[Boltzmann equation in the hybrid HSE06] trigonal Y₂ScN₃ (P3̄m1, trigonal): off-diagonal fraction κ_OD/κ_L at 300 K from phonon Boltzmann transport at the HSE06 level = 3.78 %, lattice thermal conductivity anisotropy κ_max/κ_min at 300 K (HSE06) = 1.06, smallest principal value of the lattice thermal conductivity tensor at 300 K (HSE06) = 12.04 W m-1 K-1, mean phonon Γ/ω (HSE06, 300 K) = 2.0 %, direction-averaged lattice thermal conductivity κ_lat at 300 K from the HSE06 phonon BTE = 12.53 W m-1 K-1